DFT results

C14 MgCo2 (P63/mmc) was studied in r2SCAN meta-GGA, where its net moment equals 1.07 μB/atom.
Within r2SCAN meta-GGA, tetragonal NiRh<sub>2</sub>Ga<sub>3</sub> (P4/mmm) is found to have a net moment of 0.00 μB/atom.